{"compound": "orthorhombic CdCaO2", "space_group": "Pnma, no. 62", "method": "r2SCAN", "density [g/cm³]": 5.613, "average distance from each atom to its closest neighbor [Å]": 2.262, "lattice constant a [Å]": 5.833, "lattice parameter b [Å]": 3.282, "lattice constant c [Å]": 11.40, "mean distance d_avg of the 7 nearest atoms from the Ca site [Å]": 2.498}
{"compound": "tetragonal Mo5Sc", "space_group": "P4/mmm, no. 123", "method": "HSE06", "volume [A^3/atom]": 16.3}
{"compound": "rhombohedral Ga4BAs3Sb2", "space_group": "R3m, no. 160", "method": "HSE06", "remark": "doubtful: it includes the strain energy of another functional's geometry", "ΔEf [eV/atom]": -0.09}
{"compound": "NaRbO2", "space_group": "Imm2", "method": "MACE-MPA-0 (machine-learned potential)", "ΔEf [eV/atom]": -1.11}
{"compound": "tetragonal AlHf2", "space_group": "I4/mcm, no. 140", "method": "PET-OMat-S (machine-learned potential)", "ΔEf [eV/atom]": -0.26}
{"compound": "trigonal Rh3Ge2", "space_group": "P-3m1, no. 164", "method": "PBEsol", "intrinsic resistivity at 300 K [uOhm cm]": 6.4}
{"compound": "orthorhombic HfNbB2", "space_group": "Amm2, no. 38", "system": "on the lattice of NbWB2", "method": "PBEsol", "intrinsic resistivity at 300 K [uOhm cm]": 9.8}
{"compound": "orthorhombic CdPb2SSe2", "space_group": "Imm2, no. 44", "method": "HISS", "remark": "doubtful", "me* [m₀]": 0.23}
{"compound": "FeCu4S4", "space_group": "I-42m", "system": "at 1.5 GPa", "method": "PET-OMat-S (machine-learned potential)", "min. optical phonon freq. at Γ (imag. as negative) [cm-1]": 75.45}
{"compound": "cubic aluminum monotelluride (AlTe)", "space_group": "Fm-3m, no. 225", "system": "+1.5% uniaxial strain along [001], other dimensions held", "method": "PET-OMAD-S (machine-learned potential)", "remark": "without LO-TO splitting", "ω_max(Γ) [cm-1]": 165}
{"compound": "cubic KPN2", "space_group": "Fd-3m, no. 227", "method": "HSE06", "calculated smallest direct gap [eV]": 3.921}
{"compound": "Ba8Sb3P", "space_group": "Amm2", "method": "LDA", "remark": "doubtful", "near-Fermi-level density of states (DOS, window half-width ≈ 0.4 eV) [states/eV per atom]": 0.666}